Simulation summary

| Compound | Symmetry | Case | Theory | Density of states within about 0.2 eV of the Fermi energy [states/eV per atom] |
|---|---|---|---|---|
| orthorhombic Nb5Pb | Cmmm, no. 65 | +3.6% [001]/[100] shear strain | OFR2 | 0.841 |
| monoclinic AlCr8 | C2/m, no. 12 | fixed V8Al cell | TM | 0.928 |